formula  symmetry  case  theory  remark  log10 of the nitrogen solubility (atoms per host atom) at 100 °C  log10 of the nitrogen solubility (atoms per host atom) at 400 °C  log10 of the nitrogen solubility (atoms per host atom) at 800 °C
Zr  P63/mmc  interstitial N, under 1 bar each of NH3 and H2, if no compound forms  r2SCAN+rVV10 on rescaled r2SCAN geometries  the same calculation in r2SCAN missed its lab check on heats of solution; beyond the dilute limit, so only a formal value  50.2  28.4  18.5
Fe  Im-3m  N at a vacancy trap site, FM order, vacancy fraction at its equilibrium value, P_N2 = 1 bar, formation of compound phases not considered  PBEsol on rescaled RPBE geometries  not checked against measurements  -20.2  -12.9  -9.4
NiSi  Pnma  N_i, p(N2) = 1 bar, compound formation neglected  RPBE on rescaled r2SCAN geometries  not checked against measurements  -35.2  -21.7  -15.4
Mo  Im-3m  N at a vacancy trap site, equilibrium vacancies, 1 bar N2, compound formation excluded  r2SCAN+rVV10 on rescaled r2SCAN geometries  not checked against measurements  -25.9  -16.0  -11.3
Ni3Si  Pm-3m  N_i, p(NH3) = p(H2) = 1 bar, assuming no compound formation  PBEsol on rescaled r2SCAN geometries  not checked against measurements  -34.5  -19.0  -11.6
Ru  P63/mmc  interstitial N, under 1 bar each of NH3 and H2, if no compound forms  PBEsol on rescaled r2SCAN geometries  the same calculation in r2SCAN missed its lab check on heats of solution  -32.4  -17.4  -10.2
Ir  Fm-3m  interstitial N, under 1 bar each of NH3 and H2, if no compound forms  DFT-r2SCAN  this method missed its lab check on heats of solution  -47.9  -26.0  -15.7
Rh  Fm-3m  N_i, p(NH3) = p(H2) = 1 bar, assuming no compound formation  RPBE on rescaled r2SCAN geometries  the same calculation in r2SCAN missed its lab check on heats of solution  -31.7  -17.0  -9.9